First-principles data

| Formula | Space group | Case | Theory | Computed min. direct gap [eV] |
|---|---|---|---|---|
| Ba3BPO3 | No. 194 | -1% (0001) biaxial strain | HSE06@PBE | 2.556 |
| Cd6TeS2Se3 | C2 | - | PBE0@PBE | 2.128 |
| Sc2BN3 | No. 71 | - | GW (G₀W₀@PBE) | 2.167 |
| Mn2BiBr | P3m1 | - | GGA-PBE | 0.350 |